Crystal, Symmetry, System, Functional, Remark, Result
Al2Ga, I4/mmm, at 5 GPa, WC, -, D(E) averaged from about 0.2 eV below to about 0.2 eV above EF 0.375 states/eV per atom
TiW, Pm-3m, -, DFT-PBEsol, -, D(E) averaged from about 0.2 eV below to about 0.2 eV above EF 1.617 states/eV per atom; average Fermi velocity 4.599 10⁵ m/s; relative total energy (R3 phase taken as zero) 33.44 meV/atom
YNbSe2Te2, P-6m2, at 4 GPa, rev-vdW-DF2, -, D(E) averaged from about 0.2 eV below to about 0.2 eV above EF 0.982 states/eV per atom
TiNbSi4, Amm2, "-4.5% biaxial strain in the (001) plane, other dimensions held", DFT-PBE, -, D(E) averaged from about 0.2 eV below to about 0.2 eV above EF 0.417 states/eV per atom; energy relative to the unstrained structure 86.28 meV/atom; average in-plane stress (tensile positive) -23.16 GPa
InAgAu3, P3m1, -1% biaxial strain in the (0001) plane, PBE+D3, -, D(E) averaged from about 0.2 eV below to about 0.2 eV above EF 0.330 states/eV per atom; energy relative to the unstrained structure 1.711 meV/atom; average in-plane stress (tensile positive) -1.191 GPa
Sn2Rb2H5Br, P4/mmm, at 1 GPa, optB86b-vdW, doubtful, D(E) averaged from about 0.2 eV below to about 0.2 eV above EF 0.056 states/eV per atom
CuLiH2, P4/mmm, -, DFT-r2SCAN, -, D(E) averaged from about 0.2 eV below to about 0.2 eV above EF 0.115 states/eV per atom
Sc2Lu2Si3, P-6m2, at 8 GPa, WC, -, D(E) averaged from about 0.2 eV below to about 0.2 eV above EF 0.577 states/eV per atom
AgCo2Ni, I4/mmm, -, BLYP, -, D(E) averaged from about 0.2 eV below to about 0.2 eV above EF 1.339 states/eV per atom; average Fermi velocity 2.541 10⁵ m/s; spin polarisation in the vicinity of the Fermi level -77.30 %; maximum local spin moment 1.703 μB
WP, P-6m2, -, LDA+SOC, -, D(E) averaged from about 0.2 eV below to about 0.2 eV above EF 0.383 states/eV per atom; average Fermi velocity 6.684 10⁵ m/s
AuP2Cl, Cmcm, at 1.5 GPa, DFT-PBE, doubtful, D(E) averaged from about 0.2 eV below to about 0.2 eV above EF 0.312 states/eV per atom
Ni2Pd3PtSi3, Amm2, +1% uniaxial strain along [100], DFT-PBEsol, -, "D(E) averaged from about 0.2 eV below to about 0.2 eV above EF 0.222 states/eV per atom; energy relative to the unstrained structure 0.335 meV/atom; σ (uniaxial, tension positive) 0.739 GPa"
CuGeO2, P4/nmm, -, LAK, -, D(E) averaged from about 0.2 eV below to about 0.2 eV above EF 0.255 states/eV per atom
MoCo, R-3m, -, RPBE, not the ground state, D(E) averaged from about 0.2 eV below to about 0.2 eV above EF 1.294 states/eV per atom; average Fermi velocity 3.945 10⁵ m/s; spin polarisation in the vicinity of the Fermi level -12.24 %; maximum local spin moment 0.943 μB; relative total energy (P4/mmm phase taken as zero) 140.4 meV/atom
TiCe, R-3m, on the lattice of CeHf, DFT (LDA), -, D(E) averaged from about 0.2 eV below to about 0.2 eV above EF 3.053 states/eV per atom; average Fermi velocity 1.953 10⁵ m/s
ordered Ru2Ge0.5Si0.5, P-6m2, -, DFT-PBEsol, -, D(E) averaged from about 0.2 eV below to about 0.2 eV above EF 1.406 states/eV per atom; spin polarisation in the vicinity of the Fermi level -22.94 %; maximum local spin moment 0.409 μB
MnCoPd2, Pmmm, -, AM05, -, D(E) averaged from about 0.2 eV below to about 0.2 eV above EF 0.863 states/eV per atom; average Fermi velocity 2.950 10⁵ m/s; spin polarisation in the vicinity of the Fermi level -58.13 %; maximum local spin moment 3.555 μB
RuNi, P4/mmm, -, DFT-PBEsol, -, D(E) averaged from about 0.2 eV below to about 0.2 eV above EF 1.371 states/eV per atom; G_VRH 133.5 GPa; Young's modulus (Voigt–Reuss–Hill average) 346.8 GPa; elastic modulus C11 438.2 GPa; elastic modulus C12 211.9 GPa; elastic modulus C13 228.9 GPa
ZnGePAs, R3m, -, vdW-DF-cx, -, D(E) averaged from about 0.2 eV below to about 0.2 eV above EF 0.224 states/eV per atom; average Fermi velocity 4.392 10⁵ m/s
CsCl-type MgY, -, -, optB86b-vdW, -, D(E) averaged from about 0.2 eV below to about 0.2 eV above EF 1.243 states/eV per atom; average Fermi velocity 2.925 10⁵ m/s
NbTiGe2Si2, C2, -1.6% biaxial strain in the (100) plane, DFT-PBE, -, D(E) averaged from about 0.2 eV below to about 0.2 eV above EF 0.283 states/eV per atom; energy relative to the unstrained structure 8.602 meV/atom; average in-plane stress (tensile positive) -5.636 GPa
rutile-type WO2, -, -, DFT-PBEsol, -, D(E) averaged from about 0.2 eV below to about 0.2 eV above EF 0.245 states/eV per atom
ZrTi3Si2Ge2, Pm, at 4 GPa, DFT-PBE, -, D(E) averaged from about 0.2 eV below to about 0.2 eV above EF 0.412 states/eV per atom
In4N3Sb, Pmm2, -, DFT-r2SCAN, doubtful, D(E) averaged from about 0.2 eV below to about 0.2 eV above EF 0.151 states/eV per atom
ordered ScGe0.5Si0.5, Amm2, +0.5% biaxial strain in the (001) plane, DFT-PBE, -, D(E) averaged from about 0.2 eV below to about 0.2 eV above EF 0.508 states/eV per atom; average Fermi velocity 4.396 10⁵ m/s; energy relative to the unstrained structure 0.708 meV/atom; average in-plane stress (tensile positive) 1.183 GPa
VCrF6Cl2, Fm-3m, -, DFT-PBE, -, D(E) averaged from about 0.2 eV below to about 0.2 eV above EF 1.201 states/eV per atom; spin polarisation in the vicinity of the Fermi level 99.86 %; maximum local spin moment 3.020 μB
NiPd2RuGe2, P-4m2, -, DFT-PBEsol, -, D(E) averaged from about 0.2 eV below to about 0.2 eV above EF 0.759 states/eV per atom
hexagonal close-packed Sn, -, started as hcp, WC, -, D(E) averaged from about 0.2 eV below to about 0.2 eV above EF 0.515 states/eV per atom; average Fermi velocity 12.34 10⁵ m/s; relative total energy (P63/mmc phase taken as zero) -18.31 meV/atom
ordered Sr0.5Ca0.5AlO3, P4/mmm, "+1.5% uniaxial strain along [001], other dimensions held", DFT-PBE, -, "D(E) averaged from about 0.2 eV below to about 0.2 eV above EF 0.647 states/eV per atom; energy relative to the unstrained structure 1.846 meV/atom; σ (uniaxial, tension positive) 3.793 GPa"
ScBN2, P4/mmm, -, DFT-PBEsol, doubtful, D(E) averaged from about 0.2 eV below to about 0.2 eV above EF 0.155 states/eV per atom
rocksalt ScP, Fm-3m, -, rSCAN, -, D(E) averaged from about 0.2 eV below to about 0.2 eV above EF 0.107 states/eV per atom
NbTiN2, P4/mmm, -, WC, -, D(E) averaged from about 0.2 eV below to about 0.2 eV above EF 0.482 states/eV per atom